Calculated properties

At the r²SCAN level, Ga2AlN3 (P3m1) (+3% biaxial strain in the (0001) plane, other dimensions held) shows an average electron effective mass of 0.19 m₀.